First-principles data

At the r2SCAN meta-GGA level, an O atom (bonded to 2 In, 1 Ga and 1 Zn; 3.31 Å from the defect) at an O vacancy (charge +2; the missing O was bonded to 1 In, 1 Ga and 1 Zn; nearest metals Zn at 2.0 Å, Ga at 2.3 Å, In at 2.5 Å, Ga at 3.1 Å and Ga at 3.3 Å) in amorphous form of InGaZnO4 (remark: not checked against measurements; a learned potential made the glass; without the cell's charged background, about 0.2 eV higher per unit of positive charge; with the core hole its sign may differ) shows an O 1s binding energy shift without final-state effects, relative to the O average in the defect-free film of 0.41 eV and an O 1s binding energy shift in the initial-state approximation, relative to the same atom without the defect of 0.04 eV. According to HSE06 hybrid DFT, a Ga dangling bond (backed by three N) with Si in place of the Ga near the interface of Al2O3 on Al0.25Ga0.75N(0001) (0.8 Å into the Al0.25Ga0.75N from interface 1, the Ga face, (0001), of Al0.25Ga0.75N against Al2O3) (remark: one site in one model; the defect moves or rebonds away from this site; its depth differs with its charge; a hybrid's energy for a metal is a doubtful reference; not checked against measurements) has a passivation reaction energy (negative if exothermic) exchanging atoms with Si and α-Ga (Fermi level at mid-gap of Al0.25Ga0.75N) of -0.35 eV.